We ran HSE06 on In4Al2AsSb5 [P3m1] and found that its me* is 0.05 m_e. We ran r2SCAN on ordered ZnSe0.4Te0.6 [R3m, No. 160] and found that its me* is 0.13 m_e. We ran HSE06+D3(BJ) on Hf4N4AtBr3 [Fmm2, No. 42] and found that its me* is 0.47 m_e. We ran PBEsol on ScIn2N3 [P-3m1, No. 164] and found that its me* is 0.16 m_e. When In2Ga2Al3As7 [R3m, No. 160] is calculated with r2SCAN, the me* is 0.07 m_e. When RbHgAlF6 [P312, No. 149] is calculated with PBEsol, the me* is 0.81 m_e. We ran r2SCAN on PbCd5Se6 [R3] and found that its me* is 0.20 m_e. We ran r2SCAN+D3(BJ) on ordered Al2Sn0.5Si0.5Se [I-4, No. 82] and found that its me* is 0.35 m_e. We ran r2SCAN+rVV10 on Pb2HgO2I2 [C2/m, No. 12] and found that its me* is 0.45 m_e. We ran HSE06 on La3ScSe4O4 [C2, No. 5] (remark: doubtful) and found that its me* is 0.47 m_e. When Y2Sc2InN5 [R3m] is calculated with PBEsol, the me* is 0.33 m_e. When ordered Mg0.5Hg0.5Se0.25Te0.75 [P3m1, No. 156] is calculated with HSE06, the me* is 0.09 m_e. When Al3NP2 [Imm2, No. 44] is calculated with r2SCAN+D3(BJ), the me* is 0.36 m_e. We ran PBEsol on aluminum thiophosphate [I-4, No. 82] and found that its me* is 0.72 m_e. When In2AlAs2Sb [Imm2, No. 44] is calculated with HSE06, the me* is 0.05 m_e. When ScTaN2O [Pmc21, No. 26] is calculated with PBEsol, the me* is 0.71 m_e. We ran rev-vdW-DF2 on ordered CsAlSe0.5S1.5 [Pm, No. 6] and found that its me* is 0.35 m_e. We ran LDA on ordered SrBr0.75Cl1.25 [Pm, No. 6] and found that its me* is 0.35 m_e. We ran PBEsol on MgCd2ZnTe4 [Pmm2] and found that its me* is 0.09 m_e. We ran LDA on Na2AgNbO4 [I-42m, No. 121] and found that its me* is 0.65 m_e. We ran PBEsol on vacancy-ordered double perovskite Cs2TeCl6 [Fm-3m] and found that its me* is 0.61 m_e. When NaIn2I2Cl [C2/c, No. 15] is calculated with PBEsol, the me* is 0.38 m_e. We ran TASK on Ba2AuP [R3m, No. 160] and found that its me* is 0.55 m_e. We ran PBEsol on Cs2SI2Cl2Br2 [Fmmm] (remark: doubtful) and found that its me* is 0.14 m_e. We ran r2SCAN-L on ordered BeSiP0.5Sb1.5 [C2, No. 5] and found that its me* is 0.37 m_e. When rubidium hexachlorotellurate [I4/m, No. 87] is calculated with vdW-DF3-opt1, the me* is 0.51 m_e. We ran r2SCAN+D3(BJ) on ordered SnS1.25Se0.75 [Pm, No. 6] (remark: doubtful) and found that its me* is 0.39 m_e. We ran AM05 on Ba4Hf3SnO12 [P4/mmm, No. 123] and found that its me* is 0.58 m_e. When ordered Mg0.8Zn0.2Se [R3m, No. 160] is calculated with PBEsol, the me* is 0.16 m_e. We ran r2SCAN on Mg2Be3S2Se3 [R3m, No. 160] and found that its me* is 0.39 m_e. We ran HSE06 on ordered In0.25Ga0.25Al0.5Sb [Cm, No. 8] and found that its me* is 0.08 m_e. When ordered Ga0.5Al0.5Se [Pnma, No. 62] is calculated with PBEsol, the me* is 0.33 m_e.